{"formula": "GaIn3Sb3As", "sg": "Aem2", "xc": "PET-OMat-S+D3(BJ) (machine-learned potential)", "bulk modulus B [GPa]": 46}
{"formula": "InAlPAs", "sg": "P3m1", "xc": "SevenNet-0 (machine-learned potential)", "bulk modulus B [GPa]": 65}
{"formula": "Al2Ga3As3Sb2", "sg": "R3m", "xc": "MACE-MPA-0 (machine-learned potential)", "bulk modulus B [GPa]": 56}
{"formula": "BaSrHf2O6", "sg": "I-42m", "xc": "PBE", "bulk modulus B [GPa]": 152}
{"formula": "InGaSeTe", "sg": "Pm", "xc": "PET-OMat-S+D3(BJ) (machine-learned potential)", "bulk modulus B [GPa]": 28}
{"formula": "In4Si3GeO14", "sg": "R-3m", "xc": "SevenNet-0+D3(BJ) (machine-learned potential)", "bulk modulus B [GPa]": 221}
{"formula": "In4AlGa3P4As4", "sg": "P1", "xc": "PET-OMat-S (machine-learned potential)", "bulk modulus B [GPa]": 60}
{"formula": "HgZn2SeTe2", "sg": "P3m1", "xc": "PET-MAD-S 1.6 (machine-learned potential)", "bulk modulus B [GPa]": 46}